Simulation summary

crystal & symmetry & system & method & atomic volume [Å^3/atom] \\
\hline
Na8Mo2N4SO3 & P1 & at 5 GPa & PBEsol & 14.6 \\
La3PbN2 & I4/mmm & - & PET-OMat-S (machine-learned potential) & 24.9 \\
tetragonal Ca2Cu5Al2 & P4/mmm, #123 & - & PBEsol & 17.0 \\
tetragonal LiSr2AuO4 & P4/mmm, #123 & - & HSE06 & 13.9 \\